Computed values

DFT-r2SCAN predicts that strontium titanium trioxide (SrTiO3) in #11 has a formation enthalpy of -3.41 eV/atom. When SrTiO3 (Pm-3m) is measured, the formation enthalpy is -1680.7 kJ/mol (298 K).
DFT-PBEsol predicts that Cs2MoOF5(100) in #107 (6.4 Å thick film) has a largest local magnetic moment (spin contribution) of 0.505 Bohr magnetons.
r2SCAN+rVV10 predicts that a neutral iodine vacancy (VI) in HPbOI in #12 (32-atom supercell, referenced to the pure elements) has a defect formation energy of 3.38 eV.
DFT-PBEsol predicts that V2SnO6(11-20) in #162 (4.9 Å thick film) has a surface energy per unit area of 0.63 J m-2.
DFT-PBEsol predicts that LuTaN2O in Fmmm has an energy at which optical absorption first reaches 10 per micrometre of 1.669 eV, a reflectivity at 589 nm of 33.40 %, a n at 589 nm of 3.578, an extinction coefficient at 589 nm of 0.731, a n at 193 nm of 2.107 and an extinction coefficient at 193 nm of 1.527.
EV93 gives the (11-20) surface of Mg2Zn3Se2Te3 in R3m (4.3 Å film) an electron affinity χ of 2.78 eV.
DFT-r2SCAN gives ZrW4O12 in #139 an average DOS within approximately ±0.4 eV of the Fermi level of 0.261 states/eV per atom.
SevenNet-l3i5+D3(BJ) (machine-learned potential) predicts that RhAl3S6(11-20) in #148 (6.0 Å thick film) has a surface energy per unit area of 0.77 J m-2.